{"compound": "Pb2HgSnTeSe3", "space_group": "Pm, monoclinic", "method": "DFT (PBEsol)", "remark": "doubtful: the cell and its end members may not have kept one structure", "formation energy referenced to the P2/m phases of Pb2HgSnTe4 and Pb2HgSnSe4 [meV/atom]": 0.680}